YAgZnAl2 (I4mm), same cell size and shape as YCuZnAl2; HSE12s; lowest optical phonon frequency at Γ (imaginary shown as negative): 99.90 cm⁻¹